PBEsol predicts that Zn substituting for In (next to 3 As and 1 P) in CuPt-ordered In2PAs [R3m] (1 in 14) has a computed gap between filled and empty levels of 0.000 eV.
PBEsol gives a neutral vacant aluminum site in trigonal Hf$_{3}$CrAl$_{3}$Ge$_{2}$ [No. 157] (27-atom cell, from the pure elements) a defect formation energy of 2.1 eV.
HSE06 gives the (11$\bar{2}$0) trigonal In$_{4}$PAsSb$_{2}$ surface [No. 156] (11.0 Å film) a computed smallest direct gap of 1.225 eV.
HSEsol gives the (11$\bar{2}$0) face of trigonal Sc$_{2}$C (discandium carbide) [No. 164] (11.5 Å film) a density of states within about 0.2 eV of the Fermi level of 0.500 states/eV per atom.